Simulation summary

compound  symmetry  system  theory  result
TaVW4Mo2  P-4m2  -  GGA-PBEsol  bulk resistivity at room temperature 4.7 micro-ohm cm
monoclinic Bi3SbSe4Te2  Cm, #8  -  PET-OMAD-S+D3(BJ) (machine-learned potential)  E_f -0.31 eV per atom
tetragonal Cd2AsI  I-42d, #122  3 GPa  r²SCAN  lowest ω_opt(Γ) (< 0 if imaginary) 16.94 1/cm
SrRu2SiP  I4mm  -  PET-OMat-S (machine-learned potential)  lowest ω_opt(Γ) (< 0 if imaginary) 116.8 1/cm